DFT results

[PBE] Hf3LaN5 (Cmcm, no. 63): magnetic moment per atom = 0.00 μB/atom
[r²SCAN+rVV10] OsMnSr2O6 (I4/m, no. 87): largest atomic magnetic moment = 3.11 Bohr magnetons, saturation magnetization = 0.00 T, Fermi-level spin polarization magnitude = 0.0 %, energy of the lowest non-ferromagnetic order relative to the ferromagnetic state = -162 meV per magnetic atom
[PBEsol] Cu2NdGe2 (I4/mmm, no. 139): phonon-limited electrical resistivity at 300 K in the lowest-resistivity direction = 11.11 micro-ohm cm, ratio of the resistivity along the least conductive direction to that along the most conductive = 1.12, Ziman resistivity ρ_e-ph at T = 77 K = 2.12 micro-ohm cm, phonon-limited TCR at 300 K = 0.36 % per K, electron mean free time in the Drude model at 300 K = 15.3 fs, DFT-PBEsol intraband plasma frequency = 5.18 eV
[G0W0 with spin-orbit coupling] IrP3H6 (R32, no. 155): calculated E_gap = 3.60 eV